Calculated properties

Pb$_2$BaF$_5$I (space group P4/nmm), (100)-oriented surface, 6.0 Å film by DFT-HSE06 => calculated E$_{gap}$ 4.3 eV
ZrPtGe (zirconium platinum germanide) (space group Pnma) by optB88-vdW => calculated E$_{gap}$ 0.0 eV
PtSbAs (space group P2$_1$3), (001)-oriented surface, 15.6 Å film by revTPSS => calculated E$_{gap}$ 0.0 eV
Sc$_3$TiIr$_4$ intermetallic (space group P4/mmm) by HISS => calculated E$_{gap}$ 0.0 eV
CoIn$_2$ intermetallic (space group Fddd), (010)-oriented surface, 9.4 Å film by DFT-HSE06 => calculated E$_{gap}$ 0.0 eV
Ir$_4$Co intermetallic (space group I4/m), (110)-oriented surface, 12.6 Å film by HSE12s => calculated E$_{gap}$ 0.0 eV
Sr$_4$Ca$_3$ intermetallic, slab model of the (110) surface, about 10 Å thick ({110} on the underlying cubic axes), with Ba for the outermost Ca by vdW-DF-cx => calculated E$_{gap}$ 0.0 eV
Pb$_6$STe$_5$ (space group P$\bar{3}$m1), (10$\bar{1}$0)-oriented surface, 11.7 Å film by DFT-PBEsol => calculated E$_{gap}$ 0.4 eV
Hg$_3$ZnS$_4$ (mercury zinc sulfide) (space group Cm), (010)-oriented surface, 10.1 Å film by HISS+SOC => calculated E$_{gap}$ 2.1 eV
Rh$_3$Cu intermetallic (space group R$\bar{3}$m), (11$\bar{2}$0)-oriented surface, 8.0 Å film by DFT-HSE06 => calculated E$_{gap}$ 0.0 eV
CeH2P2O6 (space group P-3m1, #164), freestanding sheet, 1 ML by HSE06+D3 => calculated E$_{gap}$ 3.4 eV
Hf$_2$TiNi intermetallic (space group P4/mmm), (110)-oriented surface, 11.0 Å film by DFT-HSE06 => calculated E$_{gap}$ 0.0 eV
Y$_5$Au$_4$Al intermetallic (space group P4/mmm), (110)-oriented surface, 7.5 Å film by DFT-PBEsol => calculated E$_{gap}$ 0.0 eV
CdSbP (space group C2), (100)-oriented surface, 4.4 Å film by DFT-r2SCAN => calculated E$_{gap}$ 1.2 eV
K2CuCoH6, (11-20) film, about 11 Å thick (on the ordered crystal's own axes), with Br for the outermost H by HISS => calculated E$_{gap}$ 2.2 eV
Ag$_2$Rh$_2$Ca$_3$SrN$_2$ (space group Fmmm) by DFT-HSE06 => calculated E$_{gap}$ 0.0 eV